CoPd5 (Cmmm), (100) surface, 3.8 Å film by DFT-PBEsol -> surface energy 1.94 J/m2
CaAl4 (I4/mmm), (100) surface, 10.7 Å film by DFT-HSE06 (remark: doubtful: it includes the strain energy of another functional's geometry) -> surface energy 0.84 J/m2
herzenbergite (SnS), Ni<sub>Sn</sub> defect, 1 of 16 replaced by DFT-r2SCAN -> lattice constant a 11.34 Å, lattice constant b 3.918 Å, lattice constant c 4.584 Å, mean distance from the doped site to its 3 nearest neighbours 2.218 Å, change in volume per atom -0.747 %
ordered In<sub>0.5</sub>Al<sub>0.5</sub>Bi (I-42d), Zn<sub>In</sub> defect, 1 of 8 replaced by DFT-HSE06 -> calculated gap between filled and empty levels 0.000 eV
intermetallic Fe<sub>6</sub>Co<sub>3</sub>Pt<sub>4</sub>Ni<sub>3</sub> (Cmmm), Ag<sub>Co</sub> defect (next to 8 Fe and 4 Pt), 1 of 6 replaced by DFT-r2SCAN -> density of states within about 0.4 eV of the Fermi level 0.562 states/eV per atom, spin polarisation near the Fermi level -57.11 %, net spin moment of the cell 53.97 μB, largest spin moment on one atom 3.250 μB
alpha-GeSe (Pnma), Si<sub>Ge</sub> defect, 1 of 16 replaced by DFT-HSE06 -> calculated widest gap near the Fermi level 1.325 eV, calculated gap between filled and empty levels 1.325 eV [experiment: undoped GeSe (orthorhombic, Pnma): band gap = 1.16 eV]
intermetallic TiNb<sub>3</sub>Co<sub>7</sub>Cu (Cm), Va<sub>Nb</sub><sup>0</sup> defect (next to 9 Co, 3 Cu, 3 Nb and 1 Ti), 36-atom host supercell, chemical potentials taken from the elemental phases by DFT-PBEsol -> formation energy 2.29 eV
SnTe5, (100) film, about 11 Å thick, with S for the outermost Te by PBEsol+SOC -> density of states within about 0.2 eV of the Fermi level 0.463 states/eV per atom